Calculated properties

Crystal	Case	Method	Remark	O K-edge absorption onset shift relative to the same atom without the defect [eV]	Shift of the intensity-weighted mean energy of the O K-edge absorption vs. the same atom with the defect absent [eV]
melt-quenched amorphous InGaZnO₄ (quench rate 3 K/ps)	O atom (of a hydroxyl; neighbours Ga at 1.87 Å (which has 4 O), Zn at 2.00 Å (4 O); H at 0.989 Å; 0.99 Å from the defect) at interstitial H (charge +1; as a hydroxyl; nearest metals Ga at 2.3 Å, Zn at 2.4 Å, Zn at 2.5 Å, Ga at 2.6 Å and Zn at 3.2 Å)	r2SCAN with a full core hole	such values missed their lab check; a learned potential made the glass	1.29	1.11